Calculated properties

CsRbFeCl4 (P-1) by r2SCAN+U+rVV10 → valence-band separation E_v1 − E_v2 within the VBM spin channel 0.00 eV
Er₂CrS₄ (Pca2₁, orthorhombic) by r²SCAN → valence-band separation E_v1 − E_v2 within the VBM spin channel 0.00 eV
Tl₃BiPu₂Te₆ (C2/m, monoclinic) by r2SCAN+rVV10 → valence-band separation E_v1 − E_v2 within the VBM spin channel 0.03 eV
Ag₂Cr₂TiSe₆ (P-31m, trigonal) by r²SCAN → valence-band separation E_v1 − E_v2 within the VBM spin channel 0.00 eV
Rb₃Ag₂HP₄O₁₄ (P-1, triclinic) by r²SCAN → valence-band separation E_v1 − E_v2 within the VBM spin channel 0.00 eV
Rb(O₂)₃ (C2/c, monoclinic) by r²SCAN → valence-band separation E_v1 − E_v2 within the VBM spin channel 0.00 eV
Na5Gd4Si4O16F (I-4) by r²SCAN → valence-band separation E_v1 − E_v2 within the VBM spin channel 0.01 eV
Sr₂Cu₂GaAlO₇ (Ima2, orthorhombic) by r²SCAN → valence-band separation E_v1 − E_v2 within the VBM spin channel 0.00 eV
Cu₂AuF₆ (C2/c, monoclinic) by r²SCAN → valence-band separation E_v1 − E_v2 within the VBM spin channel 0.67 eV
Mg14NiVO16 (Pmmm) by r2SCAN+U → valence-band separation E_v1 − E_v2 within the VBM spin channel 0.00 eV
Tl₄La₃NpS₈ (R-3m, rhombohedral) by r2SCAN+rVV10 → valence-band separation E_v1 − E_v2 within the VBM spin channel 0.01 eV
SrFeSbO₅ (C2/c, monoclinic) by r2SCAN+U → valence-band separation E_v1 − E_v2 within the VBM spin channel 0.07 eV
KIrH₂Cl₈ (P-1, triclinic) by r2SCAN+rVV10 → valence-band separation E_v1 − E_v2 within the VBM spin channel 0.14 eV
Ba₃CoPu₂O₉ (P-3m1, trigonal) by r2SCAN+U → valence-band separation E_v1 − E_v2 within the VBM spin channel 0.00 eV
Ra₂MgPuO₆ (Fm-3m, cubic) by r²SCAN → valence-band separation E_v1 − E_v2 within the VBM spin channel 0.97 eV
CrCm₂O₆ (C2/c, monoclinic) by r²SCAN → valence-band separation E_v1 − E_v2 within the VBM spin channel 0.01 eV
alpha-iron(II) molybdate by r2SCAN+U → valence-band separation E_v1 − E_v2 within the VBM spin channel 0.01 eV
KCrUO₆ (P2₁/c, monoclinic) by r2SCAN+U → valence-band separation E_v1 − E_v2 within the VBM spin channel 0.20 eV
Sr₂Cu₂NpS₅ (C2/m, monoclinic) by r²SCAN → valence-band separation E_v1 − E_v2 within the VBM spin channel 0.03 eV
Mg₂InUS₆ (R3, rhombohedral) by r²SCAN → valence-band separation E_v1 − E_v2 within the VBM spin channel 0.43 eV, absolute energy difference between the majority- and minority-spin VBMs 0.40 eV
Sr₃Cr₂MoO₉ (P-3m1, trigonal) by r2SCAN+U → valence-band separation E_v1 − E_v2 within the VBM spin channel 0.04 eV
MgNiW2O8 (P1) by r2SCAN+U → valence-band separation E_v1 − E_v2 within the VBM spin channel 0.07 eV
Ca₂Fe(BO₃)₂ (P-1, triclinic) by r2SCAN+U → valence-band separation E_v1 − E_v2 within the VBM spin channel 1.11 eV
C₁₄H₂₀MnN₂O₁₄ (P-1, triclinic) by r2SCAN+U+rVV10 → valence-band separation E_v1 − E_v2 within the VBM spin channel 0.04 eV, absolute energy difference between the majority- and minority-spin VBMs 1.32 eV
GdCd₄O(BO₃)₃ (Cm, monoclinic) by r²SCAN → valence-band separation E_v1 − E_v2 within the VBM spin channel 0.06 eV
Rb2LiVBr6 (C2/m) by r2SCAN+U+rVV10 → valence-band separation E_v1 − E_v2 within the VBM spin channel 0.00 eV
cesium hexabromouranate(V) (R-3m, rhombohedral) by r2SCAN+U → valence-band separation E_v1 − E_v2 within the VBM spin channel 0.00 eV
AuSe₆Cl₂ (P-1, triclinic) by r2SCAN+rVV10 → valence-band separation E_v1 − E_v2 within the VBM spin channel 0.39 eV
C15H13NiS4 (P-1) by r2SCAN+rVV10 → valence-band separation E_v1 − E_v2 within the VBM spin channel 0.66 eV
CoVO₃ (P-1, triclinic) by r2SCAN+U → valence-band separation E_v1 − E_v2 within the VBM spin channel 0.10 eV
Rb3TlNp2S6 (C2/m) by r2SCAN+rVV10 → valence-band separation E_v1 − E_v2 within the VBM spin channel 0.18 eV
Zn₂CrTa₂O₈ (C2/c, monoclinic) by r2SCAN+U → valence-band separation E_v1 − E_v2 within the VBM spin channel 1.13 eV